First-principles data

1. added Mn atom in a-Si2N2O, q = +2, average of the lowest-energy sites of the cells: DFT-r2SCAN (remark: a learned potential made the glass; the guest binds to a flaw of the glass in some cells) q_Bader(Mn) 1.48 e, total magnetic moment 5 μB
2. niobium carbide (NbC) (space group #225), vacancy-mediated Mn diffusion, substitutional on the Nb site, paired with V_Nb: DFT-r2SCAN Bader charge on Mn at the saddle point 1.10 e, m_Mn at the TS 2.69 μB, relaxation volume at the saddle point 1.8 Å3, shortest Mn–C separation in the transition-state geometry 1.96 Å